α-cristobalite SiO2(101) with mixed OSiMe3/OH termination (2.4 and 2.4 nm⁻², respectively), etch step (*O)Si(CH3)3 + HF(g) + HF(g) → *OH + HF(g) + SiF(CH3)3(g) (HF breaking the last Si-O back bond, with a second HF as the proton's relay), A = 1.63 nm² per surface cell by rev-vdW-DF2//r²SCAN+rVV10 (remark: r2SCAN+rVV10 missed its lab check on barriers; a higher saddle may lie on the way) → energy barrier from the adsorbed state 1.43 eV, ΔETS (relative to the separated reactants) 0.17 eV, Ea,rev (from the adsorbed products) 1.45 eV
Si(100)-(2×1) surface with every surface dimer terminated by one Cl per atom, etch step (*Ge)SiCl3 + Cl(g) → *Ge• + SiCl4(g) (Cl• breaking the last Si-Ge back bond, from the Si side; once the site has reacted with 2 Cl2; Ge in place of three of the site's Si neighbours), A = 1.18 nm² per surface cell by HSE06-D3(BJ)//r²SCAN+rVV10 (remark: this method missed its lab check on barriers; a lower path may exist; includes the strain of a crowded layer; semilocal DFT tends to lower or remove radicals' barriers) → energy barrier from the adsorbed state 0.66 eV
H-covered Si0.5Ge0.5(100) surface (2×1, 1 H on each dimer atom), etch step (*Ge)2(*GeH)SiF + HF(g) → (*Ge)(*GeH)SiF2 + *GeH (HF breaking the Si-Ge back bond), fourfold-coordinated Si, initially 1.61 Å from F and 2.38/2.39/2.45 Å from its Ge neighbors, 2.39 Å bond dissociates, 1.22 nm² simulation cell by RPBE//r²SCAN+rVV10 (remark: r2SCAN+rVV10 missed its lab check on barriers; one random arrangement of the alloy) → activation energy Ea with respect to the adsorbed reactant state 1.50 eV, ΔETS vs. isolated reactants 1.44 eV, backward activation energy Ea,b 1.79 eV
a-InGaZnO4 with 6.9 OH/nm², reaction O-H* + O-AlEt2* → (O)2AlEt* + C2H6 (later ligand exchange; following O-H* + AlEt3 → O-AlEt2* + C2H6; the grafted Al is bonded to one O and one OH of the surface), lateral cell area of 1.16 nm² by rev-vdW-DF2//r²SCAN+rVV10 (remark: r2SCAN+rVV10 missed its lab check on barriers; one patch of a glass that a learned potential made; other bonds change too; the products lie above the transition state; the saddle covers only part of the step) → reaction barrier referenced to the starting point of the path 0.79 eV, overall barrier height, largest energy difference between any state and a later, higher one, counting desorption 0.88 eV
pristine Co(0001), reaction AlMe2(OiPr) → C5H12AlO* + H* (by C-H scission; AlMe2(OiPr) = isopropoxodimethylaluminium), slab cell with a surface area of 0.84 nm² by r²SCAN+rVV10 (remark: this method missed its lab check on barriers) → reaction barrier from the adsorbed state 0.27 eV, saddle-point energy relative to the isolated reactants -1.62 eV